First-principles data

At the WC level, YAlO3 (R-3c) (4 GPa) (remark: doubtful: it includes the strain energy of another functional's geometry) shows a H − H(R32) of -254.5 meV/atom.